a bilayer with BiOI on top of MoO3 was studied in r2SCAN+rVV10 with HSE06 band edges (remark: unreliable, as it has next to no gap), where its conduction band lineup (BiOI measured from MoO3) equals 1.26 eV.